Calculated properties

O solute at the bcc Mo Σ5 (001) twist grain boundary, 1 solute atom per 0.99 nm²; r2SCAN (remark: not checked against measurements); solute energy at the most stable free-surface site on either side of the fracture, relative to interstitial solution in bulk Mo (negative = segregates) -3.90 eV